Calculated properties

We ran r2SCAN with HSE06 band edges on a Mg interstitial (Mg_{i}) in ilmenite-type SnMgO3 (R-3) (in the growth that favours it most) (remark: further charges may be stable) and found that its formation energy with the Fermi level at midgap is 0.78 eV. We ran r2SCAN with HSE06 band edges on Mg on Al's site in GaAl4P5 (Imm2) (site 4d at 0 0.2 0.0, in the growth that favours it most) and found that its formation energy with the Fermi level at midgap is 0.69 eV. When Se on S's site in BiRhS (P213) (in the growth that favours it most) is calculated with r2SCAN with HSE06 band edges, the formation energy with the Fermi level at midgap is 0.10 eV. We ran r2SCAN with HSE06 band edges on N incorporated on the O sublattice (N_{O}) in Bi6ZnO15P2 (C2) (site 4c at 0.18 0.69 0.85, in the growth that favours it most) and found that its formation energy with the Fermi level at midgap is 2.82 eV. We ran r2SCAN with HSE06 band edges on a S interstitial (S_{i}) in Ga5As3S3 (Pmm2) (in the growth that favours it most) (remark: further charges may be stable) and found that its formation energy with the Fermi level at midgap is 2.24 eV. We ran r2SCAN with HSE06 band edges on F incorporated on the Se sublattice (F_{Se}) in CuBSe2 (Pna21) (site 4a at 0.11 0.14 0.61, in the growth that favours it most) and found that its formation energy with the Fermi level at midgap is 2.19 eV. When Sn incorporated on the In sublattice (Sn_{In}) in In5AgS8 (F-43m) (site 16e at 0.63 0.63 0.63, in the growth that favours it most) is calculated with r2SCAN with HSE06 band edges, the formation energy with the Fermi level at midgap is -0.52 eV. When a Pb interstitial (Pb_{i}) in tetragonal PbTeO3 (in the growth that favours it most) is calculated with r2SCAN with HSE06 band edges (remark: further charges may be stable), the formation energy with the Fermi level at midgap is 2.13 eV.